First-principles data

Ge5Si11 [Pm] by PBE+rVV10L -> electron effective mass 0.27 m₀
Pb3Hg2ZnTe6 [P3m1] by r2SCAN (remark: doubtful) -> electron effective mass 0.16 m₀
Cu2AlGaO4 [Imm2], under biaxial strain of +1% in the (001) plane by r²SCAN+D4 -> electron effective mass 0.56 m₀
Ba2ScNbO6 [P4/mmm] by rSCAN (remark: doubtful) -> electron effective mass 0.47 m₀
Pb2B2O5 [P-1] by PBEsol -> electron effective mass 0.64 m₀
InSc3O6 [Pm], at 2 gigapascals by PBE -> electron effective mass 0.53 m₀
SnBiSbTe4, 2D sheet, biaxial in-plane strain ε = +1.5% by WC -> electron effective mass 0.10 m₀
Li2TaNbO6 [R3], under biaxial strain of +2.25% in the (11-20) plane by PBEsol -> electron effective mass 0.96 m₀